Simulation summary

crystal; case; method; remark; shortest H–Mo distance between the molecule and the surface (H in the molecule, Mo in the surface) [Å]; increase in d(H-H) over its gas-phase value for the adsorbed molecule's most stretched H-H bond [%]; adsorbate net charge from Bader analysis [e]
bare Mo(110); "H2 adsorbed on a full inhibitor layer of 3-hexyne (bound by hexyne → C6H9* + ½ H2; 3.3 per nm²), 1.54 nm² cell"; r²SCAN+rVV10; the reference surface relaxed to a lower form; 1.87; 16; -0.15